Simulation summary

[HSE] ordered In0.5Al0.5P0.5Sb0.5 (Pmm2, No. 25), cell parameters taken from InGaPSb: calculated minimum direct band gap = 0.923 eV
[HSE] Bi2 Br1 La1 O4 (P4/mmm, No. 123): calculated minimum direct band gap = 2.883 eV
[vdW-DF] ordered Zr0.5Ti0.25Hf0.25O2 (C222, No. 21): calculated minimum direct band gap = 3.009 eV
[HSE] ordered Ga0.75Al0.25P0.5Sb0.5 (Amm2, No. 38): calculated minimum direct band gap = 0.912 eV
[GW (G₀W₀@r²SCAN)] Hf1 N2 Zn1 (P3m1, No. 156), 10 GPa: calculated minimum direct band gap = 3.877 eV
[HSE06+D3(BJ)] Bi1 Se3 Tl1 (R3m, No. 160): calculated minimum direct band gap = 1.066 eV, harmonic average of the effective mass of holes over crystal directions = 0.357 m_0
[LDA] CuAu-ordered Ga0.5Al0.5N (P-4m2, No. 115), 16 GPa: calculated minimum direct band gap = 3.527 eV
[LDA] ordered PbS0.4Se0.6 (R-3m, No. 166): calculated minimum direct band gap = 0.270 eV
[DD-RSH-CAM] As1 Rh1 Se1 (P213, No. 198), 20 GPa: calculated minimum direct band gap = 1.996 eV
[HSE] Ge2 Pb1 S1 Se1 Te1 (I4mm, No. 107): calculated minimum direct band gap = 0.944 eV
[vdW-DF3-opt1] Cu2 Mg1 Se1 Sn1 Te3 (Cm, No. 8) (remark: doubtful: the gap is so narrow that the bands may be crossed or inverted): calculated minimum direct band gap = 0.076 eV
[GGA-PBEsol] Se8 Sr6 Zr1 (Fm-3m, No. 225), cell parameters taken from Ca6ZrSe8: calculated minimum direct band gap = 1.473 eV